Simulation summary

## Ru(EtCp)2 adsorbed on Ru(0001)
rev-vdW-DF2 results
remark: this method missed its lab check on binding energies
Gibbs adsorption energy within the harmonic approximation at 200 °C and 10 Pa: -0.14 eV
Gibbs adsorption energy within the harmonic approximation at 300 °C and 10 Pa: 0.13 eV
Gibbs adsorption energy within the harmonic approximation at 400 °C and 10 Pa: 0.41 eV

## C₂H₄(ads) on Mo(321)
rev-vdW-DF2 results
remark: this method missed its lab check on binding energies
Gibbs adsorption energy within the harmonic approximation at 200 °C and 10 Pa: -0.62 eV
Gibbs adsorption energy within the harmonic approximation at 300 °C and 10 Pa: -0.35 eV
Gibbs adsorption energy within the harmonic approximation at 400 °C and 10 Pa: -0.09 eV

## SiI₄(ads) on Si-terminated MoSi₂(112), tetragonal phase
optB88-vdW//rev-vdW-DF2 results
remark: the same calculation in rev-vdW-DF2 missed its lab check on binding energies; an adsorbate has partly split; some starts fell apart, so it may be short-lived
Gibbs adsorption energy within the harmonic approximation at 200 °C and 10 Pa: -0.92 eV
Gibbs adsorption energy within the harmonic approximation at 300 °C and 10 Pa: -0.67 eV
Gibbs adsorption energy within the harmonic approximation at 400 °C and 10 Pa: -0.42 eV

## CHCOH(ads) on Rh(211)
optB88-vdW//rev-vdW-DF2 results
remark: the same calculation in rev-vdW-DF2 missed its lab check on binding energies
Gibbs adsorption energy within the harmonic approximation at 200 °C and 10 Pa: -2.26 eV
Gibbs adsorption energy within the harmonic approximation at 300 °C and 10 Pa: -1.98 eV
Gibbs adsorption energy within the harmonic approximation at 400 °C and 10 Pa: -1.69 eV